Relaxed structures from a DFT study of a Si vacancy near the interface of SiO2 on the polar faces of 4H-SiC (model 3)

They can include metastable forms and reference structures, such as a clean host or a free molecule. Learned potentials proposed many of the starting structures, and made any amorphous part.

A periodic cell (C182H16O124Si237, net moment 2 μB), relaxed in HSE06:
559
Lattice="10.6704 11.089 0 -11.524 11.089 0 -0.2774 0.1456 26.3739" pbc="T T T"
C 4.115 4.476 0.644
C 3.279 7.463 0.607
C 3.694 15.58 0.603
C 2.842 18.573 0.594
C -0.962 3.002 0.748
C -5.592 9.646 0.691
C 5.509 9.623 0.702
C -3.49 11.873 0.682
C 7.604 11.865 0.692
C -6.496 12.606 0.738
C 4.601 12.604 0.71
C -1.399 14.096 0.749
C -4.398 14.84 0.713
C 6.713 14.846 0.68
C 1.963 2.174 0.787
C 1.159 5.21 0.772
C -1.796 5.956 0.805
C -4.784 6.705 0.762
C 6.306 6.686 0.803
C 0.336 8.162 0.802
C -2.585 8.969 0.827
C 8.512 8.966 0.829
C -8.689 10.404 0.85
C 2.411 10.401 0.836
C -11.486 11.135 0.767
C -0.391 11.136 0.757
C 1.526 13.265 0.757
C 0.723 16.302 0.758
C -2.233 17.046 0.808
C -0.097 19.25 0.811
Si 3.285 13.834 1.239
Si -2.245 4.233 1.332
Si 2.869 5.726 1.299
Si -6.088 7.936 1.301
Si 5.009 7.92 1.332
Si -6.913 10.877 1.306
Si 4.187 10.871 1.29
Si -1.754 12.347 1.292
Si 9.345 12.344 1.292
Si -4.787 13.104 1.341
Si 6.309 13.109 1.318
Si -7.803 13.829 1.288
Si -2.682 15.321 1.345
Si 5.423 16.064 1.302
Si 2.436 16.824 1.268
Si 0.73 3.488 1.363
Si -0.102 6.446 1.383
Si -3.066 7.194 1.355
Si 2.032 8.646 1.381
Si -0.867 9.436 1.415
Si -3.922 10.176 1.375
Si 7.176 10.169 1.383
Si 0.295 14.581 1.354
Si -5.684 16.048 1.35
Si -0.537 17.533 1.387
Si -3.499 18.281 1.369
Si 1.598 19.74 1.387
Si -1.296 20.526 1.423
Si -9.9 11.623 1.644
Si 1.199 11.623 1.627
C -2.24 4.227 3.224
C 2.896 5.718 3.21
C -3.078 7.203 3.234
C -6.091 7.93 3.196
C 5.01 7.92 3.228
C -3.932 10.151 3.248
C -6.929 10.876 3.218
C 4.169 10.875 3.204
C -1.796 12.357 3.215
C 9.303 12.357 3.212
C -4.79 13.091 3.229
C 6.299 13.103 3.205
C -7.784 13.839 3.218
C 3.291 13.843 3.167
C 0.312 14.583 3.246
C -2.677 15.314 3.237
C -5.664 16.039 3.244
C 5.431 16.06 3.192
C 2.454 16.81 3.179
C 0.754 3.489 3.251
C -0.091 6.45 3.264
C 2.044 8.654 3.268
C -0.917 9.416 3.289
C 7.167 10.152 3.252
C -0.532 17.534 3.271
C -3.509 18.295 3.25
C 1.609 19.744 3.27
C -1.348 20.507 3.297
C -9.909 11.622 3.431
C 1.189 11.622 3.415
Si -3.521 5.463 3.838
Si -4.376 8.415 3.842
Si 8.011 13.59 3.843
Si 5.006 14.337 3.819
Si 2.026 15.083 3.832
Si 4.154 17.294 3.827
Si 0.311 1.785 3.92
Si 2.467 3.99 3.855
Si -0.529 4.727 3.87
Si 4.596 6.191 3.876
Si 1.618 6.933 3.885
Si -1.368 7.686 3.882
Si 6.723 8.424 3.863
Si -7.358 9.154 3.865
Si 3.745 9.156 3.872
Si 0.771 9.875 3.947
Si -2.216 10.641 3.876
Si 8.879 10.645 3.883
Si -5.221 11.374 3.87
Si 5.874 11.379 3.851
Si -8.179 12.125 3.909
Si 2.919 12.128 3.886
Si -0.112 12.873 3.909
Si -3.088 13.587 3.867
Si -6.059 14.311 3.894
Si -0.976 15.813 3.888
Si -3.948 16.554 3.861
Si 1.179 18.021 3.877
Si -1.8 18.778 3.892
Si 0.339 20.965 3.956
C -3.52 5.461 5.731
C -4.378 8.397 5.728
C 5.873 11.379 5.743
C 8.008 13.595 5.739
C 5.009 14.339 5.717
C 2.023 15.083 5.734
C -3.942 16.567 5.747
C 4.153 17.292 5.722
C 0.321 1.784 5.795
C 2.478 3.989 5.751
C -0.52 4.732 5.76
C 4.618 6.181 5.783
C 1.626 6.938 5.776
C -1.373 7.684 5.77
C 6.722 8.427 5.752
C -7.366 9.152 5.754
C 3.745 9.16 5.764
C 0.766 9.891 5.818
C -2.228 10.637 5.763
C 8.868 10.645 5.772
C -5.225 11.343 5.764
C -8.192 12.123 5.788
C 2.905 12.126 5.77
C -0.094 12.869 5.78
C -3.079 13.592 5.765
C -6.021 14.286 5.836
C -0.983 15.818 5.794
C 1.174 18.027 5.765
C -1.805 18.784 5.777
C 0.333 20.984 5.826
Si 6.292 13.108 6.349
Si 5.435 16.064 6.343
Si 0.765 3.508 6.392
Si -2.232 4.236 6.356
Si 2.907 5.706 6.395
Si -0.086 6.457 6.391
Si -3.087 7.183 6.359
Si -6.088 7.918 6.361
Si 5.023 7.924 6.385
Si 2.046 8.661 6.415
Si -0.951 9.407 6.405
Si -3.941 10.108 6.351
Si 7.155 10.149 6.375
Si -6.934 10.868 6.381
Si 4.173 10.887 6.384
Si -9.914 11.637 6.411
Si 1.189 11.635 6.4
Si -1.791 12.369 6.37
Si 9.285 12.372 6.388
Si -7.767 13.848 6.392
Si 3.306 13.858 6.365
Si 0.316 14.598 6.389
Si -2.706 15.326 6.407
Si -5.604 16.032 6.421
Si 2.453 16.801 6.372
Si -0.533 17.548 6.396
Si -3.514 18.294 6.375
Si 1.606 19.745 6.41
Si -1.382 20.503 6.418
Si -4.718 12.996 6.513
C -2.229 4.249 8.236
C -3.081 7.195 8.24
C -6.097 7.918 8.246
C -3.956 10.107 8.222
C -1.791 12.376 8.231
C 6.283 13.113 8.23
C 3.285 13.864 8.245
C 5.428 16.071 8.228
C 0.758 3.518 8.277
C 2.933 5.71 8.28
C -0.074 6.472 8.278
C 5.016 7.936 8.267
C 2.04 8.672 8.301
C -0.953 9.419 8.291
C 7.153 10.152 8.261
C -6.969 10.847 8.25
C 4.16 10.894 8.264
C -9.926 11.646 8.3
C 1.177 11.643 8.291
C 9.284 12.376 8.261
C -7.81 13.869 8.257
C 0.283 14.614 8.272
C -2.84 15.362 8.319
C -5.488 16.012 8.332
C 2.442 16.808 8.26
C -0.532 17.566 8.279
C -3.507 18.323 8.252
C 1.591 19.75 8.295
C -1.382 20.519 8.306
Si -3.538 11.879 8.674
Si -3.947 3.757 8.828
Si -6.6 12.583 8.848
Si 2.029 2.287 8.925
Si -0.955 3.01 8.874
Si 1.204 5.236 8.915
Si -1.79 5.979 8.873
Si -4.791 6.708 8.853
Si 6.331 6.735 8.882
Si 3.317 7.438 8.927
Si 0.332 8.198 8.94
Si -2.654 8.911 8.901
Si 8.442 8.936 8.923
Si -5.667 9.642 8.859
Si 5.444 9.665 8.887
Si -8.665 10.387 8.912
Si 2.457 10.404 8.914
Si -0.538 11.149 8.915
Si 10.556 11.155 8.932
Si 7.574 11.882 8.861
Si 4.563 12.631 8.867
Si 1.584 13.378 8.912
Si -1.453 14.11 8.871
Si -7.303 15.555 8.908
Si 3.714 15.579 8.88
Si 0.736 16.333 8.907
Si -2.244 17.097 8.887
Si 2.868 18.521 8.913
Si -0.11 19.286 8.945
C -4.263 15.28 8.964
C -4.353 14.943 10.467
C -3.56 11.903 10.585
C -3.942 3.766 10.69
C -4.785 6.724 10.727
C 6.317 6.756 10.745
C -5.67 9.657 10.735
C 7.569 11.874 10.731
C -6.557 12.635 10.716
C 4.556 12.637 10.749
C -1.388 14.101 10.733
C -0.122 0.081 10.84
C 2.034 2.301 10.825
C -0.955 3.006 10.75
C 4.143 4.498 10.784
C 1.175 5.253 10.811
C -1.782 5.997 10.755
C 3.296 7.445 10.833
C -2.651 8.921 10.804
C 5.435 9.67 10.769
C -8.654 10.415 10.799
C 2.446 10.418 10.806
C -0.557 11.168 10.816
C 1.605 13.39 10.816
C 3.709 15.588 10.771
C 0.74 16.345 10.803
C -2.205 17.11 10.758
C 2.863 18.53 10.82
C -3.073 20.015 10.834
C 0.331 8.223 10.857
C -0.096 19.316 10.861
Si -4.816 13.171 11.12
Si -2.224 4.262 11.299
Si -5.232 4.997 11.288
Si -3.959 10.173 11.306
Si 6.285 13.124 11.273
Si -2.649 15.371 11.257
Si -5.65 16.11 11.258
Si 0.731 3.53 11.407
Si -3.082 7.175 11.414
Si -6.081 7.929 11.364
Si 5.017 7.942 11.389
Si 7.147 10.157 11.384
Si -6.936 10.903 11.358
Si 4.162 10.908 11.388
Si -9.925 11.661 11.432
Si 1.164 11.662 11.422
Si -1.889 12.402 11.354
Si 9.231 12.398 11.424
Si 0.298 14.62 11.392
Si -3.503 18.272 11.437
Si 2.869 5.714 11.472
Si -0.09 6.492 11.455
Si -9.054 8.709 11.482
Si 2.043 8.71 11.487
Si -0.96 9.453 11.492
Si -7.774 13.879 11.455
Si 3.322 13.881 11.459
Si 2.436 16.802 11.465
Si -0.516 17.588 11.456
Si -1.38 20.544 11.512
C -4.805 13.147 12.947
C -2.196 4.278 13.12
C -5.25 5.008 13.101
C 6.279 13.106 13.082
C -2.628 15.373 13.078
C -5.664 16.1 13.071
C -6.075 7.905 13.234
C -3.962 10.152 13.186
C -6.907 10.911 13.236
C 0.704 3.54 13.285
C -3.079 7.133 13.336
C 5.024 7.902 13.259
C 7.134 10.131 13.256
C 4.183 10.904 13.272
C -9.921 11.7 13.312
C 1.165 11.699 13.302
C -1.936 12.413 13.283
C 9.176 12.413 13.348
C 0.266 14.631 13.268
C 2.863 5.695 13.429
C -0.067 6.51 13.374
C -9.018 8.746 13.412
C 2.074 8.743 13.421
C -0.955 9.484 13.449
C -7.729 13.889 13.428
C 3.356 13.89 13.438
C 2.431 16.785 13.426
C -0.493 17.601 13.371
C -3.499 18.217 13.358
C -1.373 20.572 13.47
Si -5.194 11.48 13.672
Si 0.234 1.817 13.831
Si -2.825 2.68 13.844
Si -6.468 6.164 13.841
Si 4.636 6.154 13.839
Si -4.363 8.392 13.791
Si 6.737 8.372 13.832
Si 5.891 11.444 13.768
Si -0.212 12.906 13.797
Si -3.255 13.768 13.774
Si -5.874 14.41 13.814
Si -3.993 16.37 13.843
Si -0.59 4.783 13.879
Si -3.571 5.29 13.856
Si -7.242 9.19 13.928
Si -2.334 10.693 13.942
Si -8.163 12.133 13.896
Si 2.919 12.133 13.906
Si 5.212 14.413 13.869
Si -1.026 15.875 13.86
Si 2.388 3.932 14.026
Si 1.646 7.018 14.03
Si -1.393 7.709 13.991
Si 3.85 9.181 13.957
Si 0.792 10.015 14.046
Si 8.772 10.682 13.989
Si 1.945 15.021 14.022
Si 1.219 18.11 14.023
Si -1.812 18.795 14.006
Si -10.292 10.016 14.056
C -4.37 14.812 15.033
C -3.946 3.758 15.082
O -5.052 11.745 15.283
O 0.09 1.885 15.442
O 4.88 5.929 15.446
O -4.388 8.317 15.416
O 6.028 11.668 15.383
O -0.381 12.975 15.408
O -0.892 4.853 15.51
O -6.23 5.975 15.45
H -1.417 7.684 15.473
O 6.708 8.27 15.455
O -8.096 11.941 15.517
O 2.971 11.947 15.528
O -1.344 15.952 15.492
H -1.826 18.765 15.487
O -6.878 9.169 15.556
O 4.228 9.155 15.587
O -2.658 10.725 15.574
O 8.455 10.688 15.622
O 1.589 14.732 15.648
O 2.052 3.649 15.656
O 1.768 7.221 15.667
O -10.082 10.267 15.7
O 0.99 10.262 15.691
O 1.332 18.316 15.658
H -4.37 14.779 16.117
H -3.942 3.755 16.166
Si -5.547 8.789 16.44
Si 7.111 11.11 16.444
Si -4.007 11.171 16.375
Si 1.016 2.666 16.502
Si 5.551 8.752 16.477
Si 0.542 13.747 16.48
Si -9.12 11.276 16.576
Si 1.94 11.274 16.576
Si 4.723 6.042 17.042
Si -6.371 6.09 17.045
Si -0.579 4.901 17.093
Si -1.021 15.997 17.078
Si 1.871 6.771 17.219
O -4.831 10.029 17.195
Si 1.435 17.868 17.209
O 6.295 9.958 17.263
O 1.227 12.549 17.3
O -9.81 12.557 17.314
O -3.649 12.342 17.409
O 0.009 3.447 17.495
O 0.597 5.886 17.488
O 3.187 5.885 17.453
O 5.222 7.527 17.477
O -5.858 7.576 17.462
O 7.501 12.28 17.467
O -0.465 14.53 17.472
O 0.181 16.953 17.473
O 2.766 17.012 17.461
O -8.372 10.553 17.798
O 2.683 10.556 17.803
O -6.01 15.943 17.776
O 5.085 15.988 17.779
O -1.762 5.508 18.023
O -2.184 16.613 18.026
O 1.839 7.848 18.425
O 1.391 18.953 18.405
Si -3.923 12.755 18.925
Si 7.182 12.766 18.951
O -4.466 14.274 19.019
O 6.599 14.27 18.959
Si -5.781 15.201 19.192
Si 5.297 15.202 19.172
Si -1.465 6.278 19.447
O -0.575 7.649 19.434
Si -8.498 10.545 19.411
Si 2.567 10.551 19.416
Si -1.9 17.392 19.447
O -1.003 18.758 19.427
O -5.004 11.779 19.649
O -7.039 14.28 19.629
O 4.037 14.276 19.593
Si 0.924 8.216 19.725
O 6.113 11.784 19.681
O -2.52 12.618 19.724
Si 0.496 19.326 19.714
O -9.919 9.845 19.828
O 1.16 9.828 19.841
O 8.565 12.729 19.791
O -7.249 9.621 19.898
O 3.827 9.647 19.909
O -2.914 6.689 20.01
O 2.622 12.05 20.045
O -3.352 17.826 19.979
O -8.435 12.039 20.051
O -5.101 5.211 20.319
O -5.522 16.334 20.309
O -0.681 5.178 20.357
O -1.143 16.312 20.4
O -5.217 7.856 20.526
O 5.869 7.897 20.492
Si 3.412 13.293 20.732
Si -4.317 6.541 20.787
Si -7.66 13.281 20.754
Si -4.75 17.678 20.761
Si -6.309 8.943 21.027
Si 4.771 8.96 21.027
O 1.375 7.622 21.175
O 0.947 18.732 21.163
Si -5.232 11.699 21.263
Si 5.847 11.713 21.288
Si -2.434 12.701 21.33
Si 8.616 12.805 21.399
O 4.589 12.654 21.643
O -5.494 10.17 21.718
O 5.575 10.183 21.739
O -6.477 12.641 21.657
O -1.986 14.175 21.738
O 2.495 14.175 21.721
O -1.682 3.21 21.842
Si -0.732 4.509 21.823
O -8.585 14.143 21.754
Si -1.168 15.549 21.821
O -3.901 12.328 21.933
O 3.817 8.146 22.036
O -7.281 8.169 22.047
O -1.414 11.636 21.973
O 9.681 11.773 22.027
O 7.162 12.355 21.979
O 2.814 5.698 22.1
O 2.39 16.82 22.095
Si 2.488 7.274 22.301
O -4.41 17.506 22.336
Si 2.053 18.394 22.298
O 0.708 4.147 22.427
O -3.981 6.335 22.361
O 0.286 15.286 22.443
Si 2.307 4.254 22.626
Si 1.888 15.373 22.612
O -1.427 5.592 22.781
O -1.975 16.47 22.847
O -2.285 9.545 23.284
O 8.747 9.669 23.293
Si -2.841 5.95 23.43
Si -1.589 11 23.44
Si -3.316 17.086 23.436
Si 9.496 11.093 23.472
O 2.054 7.571 23.871
O 1.598 18.71 23.858
O -0.125 11.047 24.121
O -11.227 11.067 24.137
O 2.688 4.18 24.214
O 2.309 15.284 24.189
O -2.79 18.376 24.236
O -2.523 7.214 24.361
Si -3.037 8.712 24.447
O -2.53 11.834 24.441
Si -3.427 19.818 24.437
O -3.27 4.8 24.453
O -4.645 8.694 24.52
O 8.592 11.951 24.491
O 6.496 8.569 24.574
O 4.878 15.279 24.611
O -3.933 16.134 24.558
O -7.139 9.13 24.706
O 4.001 9.052 24.707
O 5.988 11.04 24.689
O -5.191 11.173 24.706
O 6.612 13.464 24.696
O -4.249 13.576 24.684
O -6.298 15.079 24.673
O 4.097 6.347 24.791
O 3.643 17.511 24.77
Si 3.9 4.768 25.142
Si -7.931 7.749 25.058
Si 3.197 7.682 25.07
Si 3.498 15.927 25.108
Si 5.415 9.621 25.226
Si -5.724 9.717 25.208
Si -3.929 12.096 25.2
Si 7.151 12.058 25.217
Si 6.336 14.944 25.198
Si -4.792 14.965 25.237
Si -10.697 11.487 25.592
Si 0.393 11.484 25.576
O 0.931 13.055 25.732
O 1.388 1.96 25.757
O -2.535 9.385 25.817
O 8.575 9.394 25.822
O -9.358 10.543 25.816
O 1.742 10.553 25.803
H -1.199 3.172 26.025
H 0.839 5.347 26.048
H -5.042 6.856 26.042
H -6.773 12.745 26.014
H 4.334 12.731 25.986
H -1.646 14.267 26.026
H 0.383 16.44 26.035
H -2.038 6.118 26.09
H 6.045 6.815 26.083
H 0.058 8.316 26.08
H -2.481 17.208 26.093
H -0.378 19.403 26.089
